NaAlS2 (I-42d) by r2SCAN+rVV10 => shear modulus 11 GPa, modulus of elasticity 30 GPa